Formula; Space group; System; Method; Mean Ru–neighbor distance (12 nearest neighbors) [angstrom]
FeRuCo3Ni3; #25; superlattice with a 2 + 2 repeat; GGA-PBE; 2.543